With DFT-r2SCAN, we obtain for interstitial H at the coincidence interface of tetragonal MoSi2(110) with Ru(0001) (1 solute per 1.24 nm², 7:19 surface unit cell match, twist angle 4.2°, Ru strain 1.6% and 1.3%) (remark: this method missed its lab check; an idealized interface, with no sites tried inside the Ru; the conductor would break within itself first) a solute-induced change in the work of separation per solute atom in the Rice-Wang model, solute on the Ru side after fracture (negative = embrittling) of -0.85 eV and a change in work of separation per unit area (solute on the Ru fracture surface) of -0.11 J/m². With RPBE, we obtain for Zn at the coincidence interface between Ru(0001) and bcc Ta(110) (1 solute per 0.76 nm², 6:5 surface unit cell match, twist angle 19.5°, Ta strain 0.2% and -1.8%) (remark: the same calculation in r2SCAN missed its lab check; an idealized interface, with no sites tried inside the Ta; the conductor would break within itself first) a solute-induced change in the work of separation per solute atom in the Rice-Wang model, solute on the Ru side after fracture (negative = embrittling) of -0.94 eV. With DFT-PBEsol, we obtain for Cl substituting for Al at the Σ5 (210)[001] symmetric tilt grain boundary in L12 Al3Sc (one solute atom per 1.12 nm²) (remark: not checked against measurements) a ΔW_sep per solute atom (Rice-Wang), solute at the most stable site of either fracture surface, negative for embrittlement of -2.74 eV. With DFT-PBEsol, we obtain for Mn at the coincidence interface of Mo(110) with β-Si3N4(0001) (one solute atom per 1.05 nm², matched at 15:2 surface cells, rotated by 19.5°, Si3N4 strained by 3.6% and 1.5%) (remark: the same calculation in r2SCAN missed its lab check; an idealized interface, with no sites tried inside the Si3N4; the fracture surfaces are metastable) a solute-induced change in the work of separation per solute atom in the Rice-Wang model, solute on the Mo side after fracture (negative = embrittling) of 0.34 eV. With DFT-PBEsol, we obtain for Cu at the coincidence interface of Ir(111) with Ta-terminated WC-type TaN(0001) (one solute atom per 1.02 nm², matched at 16:13 surface cells, rotated by 13.9°, TaN strained by 2.7% and 2.7%) (remark: the same calculation in r2SCAN missed its lab check; an idealized interface, with no sites tried inside the TaN; the conductor would break within itself first) a solute-induced change in the work of separation per solute atom in the Rice-Wang model, solute on the Ir side after fracture (negative = embrittling) of -0.19 eV. With DFT-r2SCAN, we obtain for interstitial O at the coincidence interface of tetragonal MoSi2(110) with N-terminated WC-type TaN(0001) (one solute atom per 0.71 nm², matched at 4:9 surface cells, rotated by 0.1°, TaN strained by 2.8% and 2.5%) (remark: this method missed its lab check; an idealized interface, with no sites tried inside the TaN; the fracture surfaces are metastable; the host has moments that may be an artifact) a Δ(2γ_int) per solute atom in the Rice-Wang model, solute on the MoSi2 fracture surface (negative = embrittling) of -0.51 eV and a change in ideal work of separation per unit area on solute segregation, solute remaining on the MoSi2 surface of -0.12 J/m². With RPBE, we obtain for interstitial C at the coincidence interface of C54 TiSi2(001) with Ti-terminated TiN(111) (one solute atom per 1.38 nm², matched at 7:19 surface cells, rotated by 4.2°, TiN strained by -3.1% and -3.6%, with a the shortest axis and c the longest) (remark: the same calculation in r2SCAN missed its lab check; an idealized interface, with no sites tried inside the TiN; the host has moments that may be an artifact; the interface was relaxed in a higher electronic state; the conductor would break within itself first) a Δ(2γ_int) per solute atom in the Rice-Wang model, solute on the TiN fracture surface (negative = embrittling) of 0.30 eV. With DFT-r2SCAN, we obtain for Cu(P) Σ11 (113)/[1-10] symmetric tilt grain boundary, fcc Cu host with P at the boundary (area per solute atom of 0.85 nm²) (remark: only its sign was checked against measurements) a ΔW_sep per solute atom (Rice-Wang), solute at the most stable site of either fracture surface, negative for embrittlement of -1.14 eV and a ΔW_sep (solute at its lowest-energy fracture-surface site) of -0.22 J/m². With RPBE, we obtain for fluorine at the Σ13 (431)[-111] symmetric tilt boundary of body-centered cubic Mo (area per solute atom of 1.01 nm²) (remark: only its sign in r2SCAN was checked against measurements) a ΔW_sep per solute atom (Rice-Wang), solute at the most stable site of either fracture surface, negative for embrittlement of -3.73 eV. With DFT-PBEsol, we obtain for Ge at the coincidence boundary between Mo (001) and TiN (001) (area per solute 0.79 nm², supercell with 8:9 surface cells, rotation angle 45°, in-plane strains in TiN of -0.7% and -0.7%) (remark: the same calculation in r2SCAN missed its lab check; an idealized interface, with no sites tried inside the TiN) a Δ(2γ_int) per solute atom in the Rice-Wang model, solute on the TiN fracture surface (negative = embrittling) of 2.48 eV. With RPBE, we obtain for Mg at the coincidence interface of Cu(111) with Si-terminated 3C-SiC(111) (one solute atom per 0.72 nm², matched at 13:9 surface cells, rotated by 13.9°, SiC strained by -1.4% and -1.4%) (remark: the same calculation in r2SCAN missed its lab check; an idealized interface, with no sites tried inside the SiC; the conductor would break within itself first) a solute-induced change in the work of separation per solute atom in the Rice-Wang model, solute on the Cu side after fracture (negative = embrittling) of -0.10 eV. With DFT-PBEsol, we obtain for interstitial H at the coincidence interface of tetragonal MoSi2(110) with Ti(0001) (1 solute per 0.71 nm², 4:9 surface unit cell match, twist angle 0.1°, Ti strain 2.8% and 2.5%) (remark: the same calculation in r2SCAN missed its lab check; an idealized interface, with no sites tried inside the Ti; the conductor would break within itself first) a Δ(2γ_int) per solute atom in the Rice-Wang model, solute on the MoSi2 fracture surface (negative = embrittling) of 0.39 eV. With RPBE, we obtain for nitrogen at the coincidence interface joining the (111) face of copper to the tantalum-terminated (0001) face of trigonal Ta2N (area per solute 0.72 nm², supercell with 13:9 surface cells, rotation angle 13.9°, in-plane strains in Ta2N of -1.2% and -1.2%) (remark: the same calculation in r2SCAN missed its lab check; an idealized interface, with no sites tried inside the Ta2N; the conductor would break within itself first) a solute-induced change in the work of separation per solute atom in the Rice-Wang model, solute on the Cu side after fracture (negative = embrittling) of 1.77 eV. With DFT-PBEsol, we obtain for Cl substituting for Si at the coincidence interface of B20 CoSi(001) with Ta-terminated WC-type TaN(0001) (area per solute 1.54 nm², supercell with 8:21 surface cells, rotation angle 0°, in-plane strains in TaN of -0.5% and -1.5%) (remark: the same calculation in r2SCAN missed its lab check; an idealized interface, with no sites tried inside the TaN; the interface was relaxed in a higher electronic state; the conductor would break within itself first) a Δ(2γ_int) per solute atom in the Rice-Wang model, solute on the TaN fracture surface (negative = embrittling) of -2.79 eV. Calculations on interstitial C at the coincidence interface of tetragonal MoSi2(110) with N-terminated wurtzite AlN(000-1) (area per solute 0.71 nm², supercell with 4:9 surface cells, rotation angle 0.1°, in-plane strains in AlN of -2.8% and -3.1%) with RPBE (remark: the same calculation in r2SCAN missed its lab check; an idealized interface, with no sites tried inside the AlN; the fracture surfaces are metastable; the conductor would break within itself first; includes a transfer of charge that parted faces wouldn't have) yield a Δ(2γ_int) per solute atom in the Rice-Wang model, solute on the AlN fracture surface (negative = embrittling) of -2.97 eV. Calculations on boron at the coherent Rh(111)//Ru(0001) interphase boundary (1 solute per 0.75 nm², 1:1 surface unit cell match, twist angle 0°, Ru strain -0.6% and -0.6%) with DFT-r2SCAN (remark: this method missed its lab check; an idealized interface, with no sites tried inside the Ru; the host has moments that may be an artifact; the conductor would break within itself first) yield a solute-induced change in the work of separation per solute atom in the Rice-Wang model, solute on the Ru side after fracture (negative = embrittling) of 0.16 eV and a change in work of separation per unit area (solute on the Ru fracture surface) of 0.03 J/m². Calculations on Al substituting for Co at the coincidence interface of Si-terminated CoSi2(111) with Ti(0001) (1 solute per 0.86 nm², 7:12 surface unit cell match, twist angle 10.9°, Ti strain -2.2% and -2.2%) with DFT-r2SCAN (remark: this method missed its lab check; an idealized interface, with no sites tried inside the Ti; the partner has distorted; the fracture surfaces are metastable; the host has moments that may be an artifact; the interface was relaxed in a higher electronic state; the conductor would break within itself first) yield a Δ(2γ_int) per solute atom in the Rice-Wang model, solute on the CoSi2 fracture surface (negative = embrittling) of -1.32 eV and a change in ideal work of separation per unit area on solute segregation, solute remaining on the CoSi2 surface of -0.25 J/m². With RPBE, we obtain for Ir(Zn) Σ11 (113)/[1-10] symmetric tilt grain boundary, fcc Ir host with Zn at the boundary (area per solute atom of 0.86 nm²) (remark: only its sign in r2SCAN was checked against measurements) a ΔW_sep per solute atom (Rice-Wang), solute at the most stable site of either fracture surface, negative for embrittlement of -1.02 eV. With DFT-PBEsol, we obtain for W substituting for Cu at the (101)[010] symmetric tilt grain boundary in θ-CuAl2 (one solute atom per 0.92 nm²) (remark: not checked against measurements; a lower structure of the clean boundary exists) a ΔW_sep per solute atom (Rice-Wang), solute at the most stable site of either fracture surface, negative for embrittlement of 0.04 eV. Calculations on Si_Al at the Σ3 (111)[1-10] STGB in CsCl-type RhAl (area per solute atom of 0.61 nm²) with DFT-r2SCAN (remark: not checked against measurements; the fracture surfaces are metastable) yield a ΔW_sep per solute atom (Rice-Wang), solute at the most stable site of either fracture surface, negative for embrittlement of -0.62 eV, a ΔW_sep (solute at its lowest-energy fracture-surface site) of -0.16 J/m² and an E_seg^FS (substitutional in bulk RhAl → lowest-energy site on either fracture surface, negative = bound) of -1.29 eV. Calculations on interstitial O at the coincidence interface of Pnma NiSi(010) with two sheets of graphene (one solute atom per 1.13 nm², matched at 4:21 surface cells, rotated by 12.6°, graphene strained by 2.4% and 1%) with r²SCAN+rVV10 (remark: the same calculation in r2SCAN missed its lab check; an idealized interface, with no sites tried inside the graphene) yield a W_sep(with solute) − W_sep(clean) per solute atom (Rice-Wang, solute on the graphene fracture surface) of 4.55 eV and a change in the work of separation per area (solute on the graphene fracture surface) of 0.64 J/m². Calculations on Sn at the Cu(111)/bilayer graphene coincidence interface (one solute atom per 0.66 nm², matched at 12:13 surface cells, rotated by 16.1°, graphene strained by -1.5% and -1.5%) with rev-vdW-DF2 (remark: the same calculation in r2SCAN missed its lab check; an idealized interface, with no sites tried inside the graphene) yield a W_sep(with solute) − W_sep(clean) per solute atom (Rice-Wang, solute on the graphene fracture surface) of 3.47 eV. Calculations on interstitial H at the coincidence interface of RhAl(110) with O-terminated α-quartz SiO2(0001) (one solute atom per 1.25 nm², matched at 10:6 surface cells, rotated by 0°, SiO2 strained by 0.9% and -1.1%) with DFT-r2SCAN (remark: this method missed its lab check; an idealized interface, with no sites tried inside the SiO2; the partner has distorted; the conductor would break within itself first; the fracture surfaces are metastable; the bare oxygen-rich face may have a lower form) yield a Δ(2γ_int) per solute atom in the Rice-Wang model, solute on the RhAl fracture surface (negative = embrittling) of -0.11 eV and a change in ideal work of separation per unit area on solute segregation, solute remaining on the RhAl surface of -0.01 J/m². With DFT-PBEsol, we obtain for Mg at the Σ5 (210)[001] symmetric tilt grain boundary in fcc Rh (one solute atom per 0.81 nm²) (remark: only its sign in r2SCAN was checked against measurements) a ΔW_sep per solute atom (Rice-Wang), solute at the most stable site of either fracture surface, negative for embrittlement of -0.94 eV. With RPBE, we obtain for interstitial O at the metastable form of the coincidence interface of Al-terminated θ-CuAl2(001) with Ta-terminated WC-type TaN(0001) (area per solute 1.08 nm², supercell with 3:15 surface cells, rotation angle 15°, in-plane strains in TaN of 0.1% and -3.7%) (remark: the same calculation in r2SCAN missed its lab check; an idealized interface, with no sites tried inside the TaN; the clean interface may be only metastable; the conductor would break within itself first; the fracture surfaces are metastable) a Δ(2γ_int) per solute atom in the Rice-Wang model, solute on the CuAl2 fracture surface (negative = embrittling) of -0.22 eV. With RPBE, we obtain for interstitial F at the coincidence interface of Al-terminated θ-CuAl2(001) with O-terminated α-quartz SiO2(0001) (area per solute 1.08 nm², supercell with 3:5 surface cells, rotation angle 15°, in-plane strains in SiO2 of 3.5% and -0.4%) (remark: the same calculation in r2SCAN missed its lab check; an idealized interface, with no sites tried inside the SiO2; the partner has distorted; the conductor would break within itself first; the fracture surfaces are metastable; the bare oxygen-rich face may have a lower form) a Δ(2γ_int) per solute atom in the Rice-Wang model, solute on the CuAl2 fracture surface (negative = embrittling) of 0.36 eV. Calculations on C at the Mo(110)/bcc Ta(110) coincidence interface (1 solute per 0.63 nm², 9:8 surface unit cell match, twist angle 19.5°, Ta strain 1.1% and 1.1%) with DFT-r2SCAN (remark: this method missed its lab check; an idealized interface, with no sites tried inside the Ta; an atom of the conductor has entered the other material) yield a solute-induced change in the work of separation per solute atom in the Rice-Wang model, solute on the Mo side after fracture (negative = embrittling) of -0.36 eV and a change in work of separation per unit area (solute on the Mo fracture surface) of -0.09 J/m². Calculations on H at the Mo(110)/Si-terminated 3C-SiC(111) coincidence interface (area per solute 0.84 nm², supercell with 6:5 surface cells, rotation angle 19.5°, in-plane strains in SiC of 2.3% and 0.2%) with DFT-r2SCAN (remark: this method missed its lab check; an idealized interface, with no sites tried inside the SiC; includes a transfer of charge that parted faces wouldn't have) yield a Δ(2γ_int) per solute atom in the Rice-Wang model, solute on the SiC fracture surface (negative = embrittling) of -1.39 eV and a change in ideal work of separation per unit area on solute segregation, solute remaining on the SiC surface of -0.26 J/m². Calculations on nickel at the coincidence-lattice interface of rhodium (111) with the aluminum-terminated (0001) face of α-phase Al2O3 (area per solute 0.75 nm², supercell with 3:1 surface cells, rotation angle 30°, in-plane strains in Al2O3 of -2.2% and -2.2%) with RPBE (remark: the same calculation in r2SCAN missed its lab check; an idealized interface, with no sites tried inside the Al2O3; the cell's two interfaces act on each other across the thin layer) yield a solute-induced change in the work of separation per solute atom in the Rice-Wang model, solute on the Rh side after fracture (negative = embrittling) of 0.08 eV. With RPBE, we obtain for Th at the coincidence interface of Ir(111) with N-terminated TiN(111) (one solute atom per 1.02 nm², matched at 16:13 surface cells, rotated by 13.9°, TiN strained by 0.8% and 0.8%) (remark: the same calculation in r2SCAN missed its lab check; an idealized interface, with no sites tried inside the TiN) a solute-induced change in the work of separation per solute atom in the Rice-Wang model, solute on the Ir side after fracture (negative = embrittling) of -0.01 eV. With DFT-PBEsol, we obtain for C substituting for Si at the coincidence interface of Si-terminated NiSi2(111) with Ti-terminated TiN(111) (area per solute 0.88 nm², supercell with 7:12 surface cells, rotation angle 10.9°, in-plane strains in TiN of -2.8% and -2.8%) (remark: the same calculation in r2SCAN missed its lab check; an idealized interface, with no sites tried inside the TiN; the conductor would break within itself first) a Δ(2γ_int) per solute atom in the Rice-Wang model, solute on the NiSi2 fracture surface (negative = embrittling) of 1.68 eV. With RPBE, we obtain for interstitial O at the Σ7 (321)[-111] symmetric tilt grain boundary in CsCl-type NiAl (one solute atom per 0.92 nm²) (remark: not checked against measurements) a Rice-Wang embrittlement energy per solute atom, signed negative for embrittlers and positive for cohesion enhancers, solute not redistributed after cleavage of -0.94 eV.